First-principles data

B3LYP-D4/C-PCM with 12 explicit outer waters run on [Ni(N₂H₄)(H₂O)₅]²⁺ in aqueous solution, octahedral, triplet, ligand bound by 1 amine N; ligand, in any protonation state: hydrazine finished: avg. d(Ni–N_amine) = 2.113 Å, mean Ni–O(aqua) distance = 2.116 Å, total number of HBs donated to the outer solvating waters = 10, number of hydrogen bonds accepted from outer-sphere water molecules = 5
B3LYP-D4/C-PCM with 12 explicit outer waters run on aqueous [Ni(C2H7NO)(H2O)4]²⁺, octahedral, triplet, ligand bound by 1 alcohol OH and 1 amine N, protonated at coordinated alcohol O; ligand, in any protonation state: ethanolamine finished: avg. d(Ni–N_amine) = 2.075 Å, mean bond length from Ni to the ligand's alcohol OH = 2.143 Å, mean Ni–O(aqua) distance = 2.115 Å, total number of HBs donated to the outer solvating waters = 9, number of hydrogen bonds accepted from outer-sphere water molecules = 4